Calculated properties

optB88-vdW run on Hf4ZrN5 (space group Immm), (010) surface, 6.8 Å film (remark: doubtful) finished: electronic density of states near the Fermi level (within about 0.2 eV) = 0.384 states/eV per atom